| formula | system | theory | remark | result |
|---|---|---|---|---|
| α-cristobalite SiO2(101) with 4.9 single silanols per nm² | band of the antisymmetric Si-O stretch of O bonded to two Si (one mode per cell) at the reacting site after the step O-H* + SiMe2(NMe2)2 → O-SiMe2(NMe2)* + HNMe2, 1.6 nm² cell | r2SCAN+rVV10 | the product may have lower forms | average length of the stretching bonds 1.621 Å; Cartesian force constant of the bonded pair projected onto the bond axis 26.1 eV/Å²; fraction of the band's vibrational character from the assigned motion 68 % |
| otherwise H-covered Si(110) | band of the antisymmetric Si-H stretch of SiH2 bonded to C and Si (one mode per cell) at the reacting site before the step SiH2CH3* → SiH* + CH4(g) (at two bonded surface atoms (Si-SiH2CH3 and Si-H)), 1.3 nm² cell | r2SCAN+rVV10 | - | average length of the stretching bonds 1.486 Å; Cartesian force constant of the bonded pair projected onto the bond axis 16.4 eV/Å² |